{"compound": "gas-phase reaction SiH3Me → SiH2 + CH4", "method": "PBE0-D3(BJ)", "magnitude of the transition state's imaginary frequency [cm-1]": 1224, "Si-H distance in the transition state (breaking bond) [Å]": 1.511, "Si-C distance in the transition state (breaking bond) [Å]": 2.243, "C-H distance in the transition state (forming bond) [Å]": 1.516}
{"compound": "gas-phase reaction AlMe2(OEt) → AlMe2(OH) + C2H4", "method": "PBE0-D3(BJ)", "magnitude of the transition state's imaginary frequency [cm-1]": 1909, "C-H distance in the transition state (breaking bond) [Å]": 1.439, "O-C distance in the transition state (breaking bond) [Å]": 1.820, "O-H distance in the transition state (forming bond) [Å]": 1.220}